First-principles data

| Compound | Space group | System | Method | Result |
|---|---|---|---|---|
| orthorhombic FeCoSi | Pnma, No. 62 | Ge(Si), 1 in 8 | DFT (PBEsol) | density of states N(E) averaged over approximately EF ± 0.4 eV 1.095 states/eV per atom; degree of spin polarisation around EF -31.35 %; net spin magnetization integrated over the cell 15.65 Bohr magnetons; largest on-site spin moment 1.919 Bohr magnetons |
| MoPt2Ge3 | Pmc21 | neutral Ge vacancy (next to 2 Ge, 1 Mo and 5 Pt), 24-atom cell | HSE12 | density of states N(E) averaged over approximately EF ± 0.4 eV 0.221 states/eV per atom |
| monoclinic FePt3Ni8 | P2/m, No. 10 | - | DFT (PBEsol) | density of states N(E) averaged over approximately EF ± 0.4 eV 1.307 states/eV per atom; degree of spin polarisation around EF -46.68 %; largest on-site spin moment 2.929 Bohr magnetons |
| orthorhombic IrCu | Pmmn, No. 59 | - | DFT-LDA | density of states N(E) averaged over approximately EF ± 0.4 eV 0.868 states/eV per atom |
| triclinic WSe6ICl6 | P-1, No. 2 | neutral v(Se) (site 3 of 3), 28-atom cell | DFT-LDA | density of states N(E) averaged over approximately EF ± 0.4 eV 0.580 states/eV per atom |
| rhombohedral Ba3CaNi | R-3m, No. 166 | Zn(Ni), 1 in 7 | DFT-LDA | density of states N(E) averaged over approximately EF ± 0.4 eV 0.985 states/eV per atom |
| tetragonal TiTaSn4 | I4/mcm, No. 140 | Bi(Ta), 1 in 4 | HSE06 hybrid DFT | density of states N(E) averaged over approximately EF ± 0.4 eV 0.427 states/eV per atom |
| hexagonal MgTi4InN2 | P-6m2, No. 187 | F(N), 1 in 8 | DFT (PBEsol) | density of states N(E) averaged over approximately EF ± 0.4 eV 0.606 states/eV per atom |
| tetragonal Y2Sc4Sn3O2 | I4/mmm, No. 139 | As(Sn) (8-fold site), 1 in 9 | r2SCAN meta-GGA | density of states N(E) averaged over approximately EF ± 0.4 eV 0.521 states/eV per atom |
| rock-salt LaSe | Fm-3m | - | r2SCAN+D3(BJ)-ATM | density of states N(E) averaged over approximately EF ± 0.4 eV 0.540 states/eV per atom |
| orthorhombic LaAg2Al2 | Cmme, No. 67 | Pt(Ag) (4-fold site), 1 in 12 | r2SCAN meta-GGA | density of states N(E) averaged over approximately EF ± 0.4 eV 0.556 states/eV per atom |
| triclinic AuCuSn3 | P-1, No. 2 | neutral Cu(Au), 30-atom cell | HSEsol | density of states N(E) averaged over approximately EF ± 0.4 eV 0.368 states/eV per atom |
| monoclinic Sn3Ge6Si | Cm, No. 8 | - | DFT-LDA | density of states N(E) averaged over approximately EF ± 0.4 eV 0.055 states/eV per atom |
| hexagonal CaNi3Al2 | P6/mmm, No. 191 | Ba(Ca), 1 in 6 | vdW-DF3-opt2 | density of states N(E) averaged over approximately EF ± 0.4 eV 0.454 states/eV per atom |
| hexagonal Zr4InGeN2 | P-6m2, No. 187 | neutral v(In), 32-atom cell | DFT (PBEsol) | density of states N(E) averaged over approximately EF ± 0.4 eV 0.483 states/eV per atom |
| tetragonal SrTiPd6 | P4/mmm, No. 123 | neutral v(Pd) (next to 8 Pd and 4 Sr), 32-atom cell | r2SCAN+SOC | density of states N(E) averaged over approximately EF ± 0.4 eV 0.532 states/eV per atom |